Calculated properties

* rhombohedral Ti-Nb-Pt compound Ti<sub>3</sub>Nb<sub>3</sub>Pt<sub>2</sub> (R32, #155): PET-OMat-S (machine-learned potential) formation energy -0.56 eV/atom
* monoclinic Ga<sub>4</sub>B<sub>4</sub>As<sub>6</sub>BiSb (Pm, #6): r2SCAN formation energy 0.01 eV/atom
* Hf3SiO8 (I-42m): RPA@r2SCAN formation energy -3.56 eV/atom
* TiMo2Si2C5 (P3m1): r2SCAN formation energy 0.02 eV/atom